DFT results

With r2SCAN, we obtain for Pb replacing Sc (Pb_Sc) in zinc-blende ScN (1 in 16) a total spin magnetic moment of the cell of 1 μB and a largest on-site spin moment of 0.158 μB. With PW91, we obtain for a neutral Si vacancy defect (v_Si) (site 14 of 15) in GeSi15 (Cm) (48-atom cell) (remark: doubtful) a total spin magnetic moment of the cell of 0.461 μB and a largest on-site spin moment of 0.098 μB. With PBEsol, we obtain for the (1 0 0) facet of WMoIn2As2 (tungsten molybdenum indium arsenide) (C2/m) (14.0 Å film) a D(E) averaged from about 0.2 eV below to about 0.2 eV above EF of 0.653 states/eV per atom. With r²SCAN+D3(BJ), we obtain for CdCl2 (cadmium chloride) (R-3m) a lattice parameter a of 3.842 angstrom, a lattice parameter c of 17.37 angstrom, a ρ_calc of 4.112 g/cm³, a mean distance to the closest neighbouring atom of 2.642 angstrom and a mean interlayer d-spacing of 5.791 angstrom. Experiment gives CdCl2 (R-3m) a = 3.846 Å (CdCl2 type) and a density of 4.05 g/cm³ (298 K).